Simulation summary

monoclinic CrCu₂O₄ (space group C2/c) | r2SCAN | formation energy from the elements: -1.31 eV/atom
rhombohedral ordered PbSe₀.₅Te₀.₅ (space group R3̄m) | optB88-vdW | cell volume per atom: 33.7 Å³/atom
TiS3 (space group P21/m), +1.5% biaxial strain in the (001) plane | r2SCAN | theoretical E_gap: 0.60 eV [observed: unstrained TiS3 (P21/m): band gap = 1.3 eV]
tetragonal AgNa₂TlO₂ (space group I4mm) | PBE+D3 | CBM effective mass: 0.94 m_0
tetragonal ordered HfVGe₀.₅Si₀.₅ (space group P4mm) | PBEsol | cell volume per atom: 15.8 Å³/atom
hexagonal Fe₂OS (space group P6̄m2), at 10 GPa | LAK | electronic DOS in a window of about ±0.2 eV centered on the Fermi energy: 0.549 states/eV per atom | mean carrier speed at the Fermi energy: 1.707 10⁵ m/s | spin polarization around the Fermi energy: -73.37 % | maximum local spin moment: 3.591 μ_B
MnP-type SnPd, ε_biax = +2% in the (100) plane | PBEsol (remark: doubtful) | strain energy E_s: 4.934 meV atom⁻¹
monoclinic ZnMnTe₂ (space group Cm) | PBEsol | cell volume per atom: 28.4 Å³/atom